Simulation summary

According to r2SCAN+rVV10, C20H15N3O in P-1 has a theoretical minimum direct energy gap of 2.99 eV.
According to HSE06, NaLi5Cl6 in C2/m has a theoretical minimum direct energy gap of 7.45 eV and a theoretical E_gap with SO coupling of 7.41 eV.
According to HSE06, 8H perovskite NaBa4Ru3O12 has a theoretical minimum direct energy gap of 2.30 eV.
According to GW (G₀W₀@r2SCAN), diopside (calcium magnesium metasilicate) in C2/c has a theoretical minimum direct energy gap of 8.52 eV, a quasiparticle renormalization factor Z at the VBM of 0.81 and a spectral weight of the quasiparticle peak at the CBM of 0.86.
At the HSE06 level, C12H16K2N12O16Zn in C2/m shows a theoretical minimum direct energy gap of 6.22 eV and a theoretical E_gap with SO coupling of 6.17 eV.
According to r2SCAN, Ti6O11(OH)2 (hydrogen hexatitanate) in C2/m has a theoretical minimum direct energy gap of 3.45 eV.
At the HSE06 level, Sr2RhRuO8 in P1 shows a theoretical minimum direct energy gap of 1.49 eV.
At the HSE06 level, Bi2Se2S in R3m shows a theoretical minimum direct energy gap of 1.11 eV, a theoretical E_gap with SO coupling of 0.38 eV and a theoretical minimum direct band gap with spin-orbit coupling of 0.38 eV.
At the HSE06 level, Ba5OS4 in I4 shows a theoretical minimum direct energy gap of 3.31 eV and a theoretical E_gap with SO coupling of 3.19 eV.
At the r2SCAN+rVV10 level, Cs2RhCl6 in Fm-3m shows a theoretical minimum direct energy gap of 0.24 eV.
At the r2SCAN level, ZnHfTeO6 in P-31c shows a theoretical minimum direct energy gap of 3.05 eV and a theoretical E_gap with SO coupling of 2.96 eV.
According to HSE06, Ca2BiNiO6 in P21/m has a theoretical minimum direct energy gap of 0.69 eV.
According to HSE06, SrGdO(BO3) in Pnma has a theoretical minimum direct energy gap of 5.70 eV.
According to HSE06, Na3Fe2S4 in Pnma has a theoretical minimum direct energy gap of 2.69 eV.
At the HSE06 level, Ag2FeScO4 in P-3m1 shows a theoretical minimum direct energy gap of 2.78 eV.
According to HSE06, CsCaI2Cl in P4/mmm has a theoretical minimum direct energy gap of 5.28 eV, a theoretical E_gap with SO coupling of 4.81 eV and a theoretical minimum direct band gap with spin-orbit coupling of 4.93 eV.
At the HSE06 level, AgAl2Te3I in Cm shows a theoretical minimum direct energy gap of 2.05 eV, a theoretical E_gap with SO coupling of 1.99 eV and a theoretical minimum direct band gap with spin-orbit coupling of 1.99 eV.
According to HSE06, Rb3Fe2Cl8 in C2/m has a theoretical minimum direct energy gap of 0.10 eV.
According to HSE06, Nb9WO25 in C2 has a theoretical minimum direct energy gap of 0.16 eV.
According to HSE06, Ba3GeP4 in Pnma has a theoretical minimum direct energy gap of 1.27 eV and a theoretical E_gap with SO coupling of 1.15 eV.
At the HSE06 level, YbAgSe2 in P212121 shows a theoretical minimum direct energy gap of 0.74 eV.
At the HSE06 level, Ac2CuOsO8 in P-1 shows a theoretical minimum direct energy gap of 1.01 eV and a theoretical E_gap with SO coupling of 0.91 eV.
According to r2SCAN, (H3O)2KAlF6 in Pa-3 has a theoretical minimum direct energy gap of 7.92 eV.
According to HSE06, BaCdP2O7 (barium cadmium pyrophosphate) in P-1 has a theoretical minimum direct energy gap of 5.79 eV and a theoretical E_gap with SO coupling of 5.71 eV.
According to HSE06, Rb2TlInSe4 in I-4 has a theoretical minimum direct energy gap of 1.63 eV, a theoretical E_gap with SO coupling of 1.60 eV and a theoretical minimum direct band gap with spin-orbit coupling of 1.60 eV.
At the GW (G₀W₀@r2SCAN) level, Zn3BeSe4 in I-42m shows a theoretical minimum direct energy gap of 3.39 eV, a quasiparticle renormalization factor Z at the VBM of 0.79, a spectral weight of the quasiparticle peak at the CBM of 0.81, a theoretical E_gap with SO coupling of 3.27 eV and a theoretical minimum direct band gap with spin-orbit coupling of 3.27 eV.
According to r2SCAN, AuInS2 in P63/mmc has a theoretical minimum direct energy gap of 1.49 eV and a theoretical E_gap with SO coupling of 1.26 eV.
According to HSE06, Sc2GeBr2 in R-3m has a theoretical minimum direct energy gap of 1.06 eV, a theoretical E_gap with SO coupling of 0.25 eV and a theoretical minimum direct band gap with spin-orbit coupling of 1.06 eV.
At the HSE06 level, Fr2Pt3S4 in Fmmm shows a theoretical minimum direct energy gap of 2.76 eV, a theoretical E_gap with SO coupling of 2.59 eV and a theoretical minimum direct band gap with spin-orbit coupling of 2.73 eV.
At the HSE06 level, SrCrF4 in C2/c shows a theoretical minimum direct energy gap of 4.78 eV.
At the HSE06 level, TlCeGeS4 in P-1 shows a theoretical minimum direct energy gap of 2.99 eV.
At the HSE06 level, Li6O(AsO4)I in F-43m shows a theoretical minimum direct energy gap of 5.43 eV, a theoretical E_gap with SO coupling of 5.21 eV and a theoretical minimum direct band gap with spin-orbit coupling of 5.27 eV.